First-principles data

| Crystal | Space group | Functional | E_form [eV atom⁻¹] |
|---|---|---|---|
| Mg3Co2H12 | P-4m2 | r2SCAN | -0.26 |
| Ba2NiRhO6 | R-3m | r2SCAN+U | -1.90 |
| Nb2Se3S | P3m1 | LDA | -0.95 |
| Li2Mg2Te3 | Immm | PBE | -0.84 |